Calculated properties

crystal  space group  theory  result
Tc2LaSi2B  #123  r2SCAN  absolute value of eQV_zz/h at the technetium nucleus 29.0 MHz; Tc NQR frequency ν_NQR (highest line) 4.55 MHz; electric field gradient (EFG) Vzz at silicon nuclei 2.52 ×10²¹ V/m²; Si quadrupolar asymmetry parameter ηQ 0.00; electric field gradient (EFG) Vzz at boron nuclei 1.48 ×10²¹ V/m²; B quadrupolar asymmetry parameter ηQ 0.00
V2TiCl6  #12  HSE06  calculated band gap Eg 2.7 eV
Be2Gd2GeO7  #113  r2SCAN  bulk modulus B0 163 GPa
RhMg2Sc  #139  r2SCAN  absorption cross section per unit volume of a small sphere in water from 400 to 700 nm 22 μm²/μm³; absorption cross section per unit volume of a small sphere in water from 700 to 1350 nm 5.0 μm²/μm³